1. dissociation step *Ru(PF3)3 → *Ru(PF3)2 + *PF3 on the (0001) facet of Ru: harmonic transition-state theory on r²SCAN+rVV10//rev-vdW-DF2 (remark: the same calculation in rev-vdW-DF2 missed its lab check on barriers; an earlier saddle may be higher) decadic logarithm of the forward rate coefficient in s⁻¹ at 200 °C 8.6, decadic logarithm of the forward rate coefficient in s⁻¹ at 300 °C 9.3, decadic logarithm of the forward rate coefficient in s⁻¹ at 400 °C 9.7, base-10 logarithm of the per-site reverse rate constant in s⁻¹ at 300 °C and unit coverages 6.5
2. reaction MoO(acac)2* → Mo(acac)2* + O* on Mo(110), acac: acetylacetonate: harmonic transition-state theory on optB88-vdW//rev-vdW-DF2 (remark: the same calculation in rev-vdW-DF2 missed its lab check on barriers) decadic logarithm of the forward rate coefficient in s⁻¹ at 200 °C 4.1, decadic logarithm of the forward rate coefficient in s⁻¹ at 300 °C 5.7, decadic logarithm of the forward rate coefficient in s⁻¹ at 400 °C 6.8, base-10 logarithm of the per-site reverse rate constant in s⁻¹ at 300 °C and unit coverages -2.0